- ZrTiN [C2/m]: r²SCAN second-order elastic constant C15 44.1 GPa
- KSrMnBr5 (potassium strontium manganese bromide) [C2/c]: r2SCAN+SOC orbital moment μ_L of Mn for spins parallel to [1 0 0.34] 0.014 μ_B, orbital moment μ_L of Mn for b-axis magnetisation 0.012 μ_B
- SrBi2O6 (strontium bismuth oxide) [P63/mcm], holes: HSE06+SOC thermopower S with 1e+18 carriers/cm³ at 900 K 799 uV/K, thermopower S with 1e+19 carriers/cm³ at 900 K 600 uV/K, thermopower S with 1e+20 carriers/cm³ at 900 K 403 uV/K, thermopower S with 1e+21 carriers/cm³ at 900 K 212 uV/K
- SrGdAuTe3 (strontium gadolinium gold telluride) [Cmcm], 197Au nuclear gamma resonance (NGR) spectrum: r2SCAN+rVV10 Au quadrupole splitting 0.73 mm/s, principal component of the electric field gradient at the gold site 6.19 ×10²¹ V/m², EFG asymmetry parameter η at the Au site 0.82
- PdSe2O5 [C2/c], F on O's site, site 8f at 0.13 0.23 0.13: DD-RSH-CAM (0/1-) thermodynamic transition level below the conduction band edge 1.32 eV
- SrAuSb (strontium gold antimonide) [P63/mmc], 197Au nuclear gamma resonance (NGR) spectrum: r2SCAN+rVV10 Au quadrupole splitting 4.22 mm/s, principal component of the electric field gradient at the gold site 39.8 ×10²¹ V/m², EFG asymmetry parameter η at the Au site 0.00
- Ca2IrZn3 [P63/mmc]: r²SCAN modulus of the iridium nuclear quadrupole coupling e²Qq/h 333 MHz, max. NQR freq. (Ir) 166 MHz
- C22H12N4 [P-1]: r2SCAN+rVV10 shifted to the HSE06 gap optical constant n at 589 nm 3.58
- CaMn2Ga9 [P6/mmm]: r2SCAN+SOC MCA constant -0.023 MJ/m³, magneto-crystalline anisotropy energy E_MCA -0.016 meV per magnetic atom
- BaSb2O6 [P-31m], C on O's site, in the growth that favours it most: r2SCAN with HSE06 band edges defect formation energy ΔH_D,q (q = +4, E_F = E_V) -2.62 eV, defect formation energy ΔH_D,q (q = +3, E_F = E_V) -1.53 eV, defect formation energy ΔH_D,q (q = +2, E_F = E_V) -0.49 eV
- BaPd(SO4)2 [C2/m], Y on Ba's site, in the growth that favours it most: r2SCAN with HSE06 band edges (remark: further charges may be stable) defect formation energy ΔH_D,q (q = +1, E_F = E_V) -0.11 eV
- F-43m BAs(111)B on P-6m2 InSe(0001): r2SCAN+rVV10 potential step due to the interface dipole 0.42 eV
- Co-Ir-Al compound CoIrAl2 [Fm-3m]: r²SCAN ε′(633 nm) -2.3
- La8Ru2C (lanthanum ruthenium carbide) [C2/m]: r²SCAN normalized volume derivative of the magnetic moment, (V/M)(dM/dV) 4.92, bulk modulus B 19.3 GPa
- SrAuZn2Si [I4mm]: r²SCAN principal component of the electric field gradient at the gold site -18.8 ×10²¹ V/m², EFG asymmetry parameter η at the Au site 0.00
- NbPtB (niobium platinum boride) [Cmcm]: r²SCAN principal component of the electric field gradient at the boron site -0.16 ×10²¹ V/m², EFG asymmetry parameter η at the B site 0.48, modulus of the boron nuclear quadrupole coupling e²Qq/h 0.153 MHz, max. NQR freq. (B) 0.079 MHz
- LaZn3As3 (lanthanum zinc arsenide) [Pnma], Zr_La, defect formation energy minimized over growth conditions: r2SCAN with HSE06 band edges (remark: further charges may be stable) defect formation energy ΔH_D,q (q = -1, E_F = E_V) 2.42 eV
- LiNb3O8 [Cmcm], W on Nb's site, site 8f at 0 0.13 0.56, in the growth that favours it most: r2SCAN with HSE06 band edges (remark: further charges may be stable) defect formation energy ΔH_D,q (q = +1, E_F = E_V) -3.31 eV, defect formation energy ΔH_D,q (q = 0, E_F = E_V) 0.24 eV
- Y-Ag-Au-Al compound YAgAu2Al2 [P-3m1]: r²SCAN modulus of the gold nuclear quadrupole coupling e²Qq/h 143 MHz, max. NQR freq. (Au) 71.6 MHz
- AuSnP2 (gold tin phosphide) [C2/m]: r²SCAN principal component of the electric field gradient at the gold site -30.0 ×10²¹ V/m², EFG asymmetry parameter η at the Au site 0.43, modulus of the gold nuclear quadrupole coupling e²Qq/h 397 MHz, max. NQR freq. (Au) 205 MHz
- Hf-Ti-Au-In compound HfTiAuIn [P4mm]: r²SCAN principal component of the electric field gradient at the hafnium site 11.1 ×10²¹ V/m², modulus of the hafnium nuclear quadrupole coupling e²Qq/h 906 MHz, max. NQR freq. (Hf) 194 MHz
- AgCu2NbSe4 [P-42m], Mg on Cu's site, in the growth that favours it most: r2SCAN+rVV10 with HSE06 band edges (remark: further charges may be stable) defect formation energy ΔH_D,q (q = -1, E_F = E_V) 3.92 eV
- LiPbP3O9 [P-1], at 300 K: r²SCAN median phonon scattering time for heat-carrying modes in the direction of poorest heat conduction 5.6 ps
- scandium(III) sulfide (Sc2S3) [Fddd]: r2SCAN+SOC intrinsic thermopower at 600 K -306 uV/K
- YIr2In7 [I4/mmm]: r²SCAN principal component of the electric field gradient at the iridium site -4.22 ×10²¹ V/m², EFG asymmetry parameter η at the Ir site 0.00, modulus of the iridium nuclear quadrupole coupling e²Qq/h 83.3 MHz, max. NQR freq. (Ir) 41.7 MHz
- TlAgHgS2 (thallium silver mercury sulfide) [C2/m]: r2SCAN+rVV10 principal component of the electric field gradient at the mercury site 56.3 ×10²¹ V/m², EFG asymmetry parameter η at the Hg site 0.20
- P-3m1 Sc2C(10-10) on P3221 SiO2(10-10): r2SCAN+rVV10 potential step due to the interface dipole -0.57 eV
- film of PbS(100) [Fm-3m] on BaTiO3(11-20) [R3m]: r2SCAN+rVV10 with HSE06 band edges (remark: this method missed its lab check) band offset CBM(PbS) − CBM(BaTiO3) -0.44 eV
- Mg2ScWO6 (magnesium scandium tungsten oxide) [P1]: r2SCAN+U single-axis rms displacement u_rms (Mg, 298 K) 0.073 Å, single-axis rms displacement u_rms (Sc, 298 K) 0.063 Å, single-axis rms displacement u_rms (W, 298 K) 0.054 Å, single-axis rms displacement u_rms (O, 298 K) 0.073 Å
- Au-Zn-Ga compound AuZn6Ga2 [Immm], 197Au nuclear gamma resonance (NGR) spectrum: r²SCAN Au quadrupole splitting -0.64 mm/s, principal component of the electric field gradient at the gold site -5.56 ×10²¹ V/m², EFG asymmetry parameter η at the Au site 0.71
- film of W(111) [Pm-3n] on KHoS2(0001) [R-3m]: r2SCAN+rVV10 smallest cross-interface atomic separation 3.46 Å, potential step due to the interface dipole 2.61 eV
- rhenium dioxide trifluoride (ReO2F3) [P21/c], holes: HSE06+SOC (remark: The holes are so heavy that they may hop rather than move in bands, which the calculation assumes) peak τ-scaled power factor σS²/τ at 300 K 4.1 ×10¹⁰ W/(m K² s), peak τ-scaled power factor σS²/τ at 600 K 4.5 ×10¹⁰ W/(m K² s), peak τ-scaled power factor σS²/τ at 900 K 4.1 ×10¹⁰ W/(m K² s)